First-principles data

HSE06 predicts that Ca2HgN2 (I4/mmm) has a theoretical band-gap energy of 0.7 eV.
r2SCAN gives Y6Ga2O (P21/c) an elongation ratio of the Wulff shape of 1.01, a flatness of the Wulff polyhedron of 1.08, a Wulff area fraction of the main facet family of 17 %, an average surface energy γ_avg of the Wulff particle of 1.10 J/m^2, an energy of formation for a particle 5 nanometres in size of -0.816 eV per atom and a Wulff crystal sphericity of 0.96.
PBEsol predicts that Tl2Cu2SnS4 (Ibam) has a bulk elastic modulus of 39 GPa.
When PdTe2 (CdI2 type, P-3m1) is measured, the density is 8.29 g/cm³ (polycrystal). r2SCAN+rVV10 gives trigonal palladium ditelluride (P-3m1, No. 164) (no spin) a theoretical density of 8.18 g/cm^3, an atomization energy per atom of 3.50 eV per atom and a N(EF) of 0.473 per eV per atom.